First-principles data

PBEsol run on Ir₂RhCu in P4mm finished: lowest optical-branch frequency at the BZ center (negative for an imaginary mode) = 126.3 cm-1, phonon-induced electrical resistivity parallel to the basal plane at 300 K = 6.333 uOhm cm, ρph(300 K) along c = 7.442 uOhm cm, electron-phonon coupling strength λ = 0.242, mean free path of electrons at 300 K = 11.16 nm